DFT results

At the DFT (LDA) level, Hg4MgSe6Zn (Cm) (remark: doubtful: it includes the strain energy of another functional's geometry) shows an energy of mixing from MgHg2Se3 and ZnHg2Se3 in the Imm2 structure of 1.597 meV/atom.